DFT results

Q: What does B2GP-PLYP-D3(BJ)//ωB97X-D3(BJ) give for the gas-phase dissociative ionization e⁻ + IrCp(PMe3) → IrCp + PMe3⁺ + 2 e⁻ (remark: not checked against measurements)?
A: The minimum energy thermochemically required for the reaction at 0 K is 10.81 eV.

Task: estimate the DFT-r2SCAN result for P at the Σ3(111)[11̄0] coherent twin boundary in fcc Cu (taking the place of copper atoms, 3.01 solute atoms per square nanometre) (remark: the solute's site lies off the boundary plane).
Answer: d_min(P-Cu) 2.51 Å, Bader charge on the phosphorus solute -0.57 e and GB expansion along the plane normal, referenced to the clean GB 0.04 Å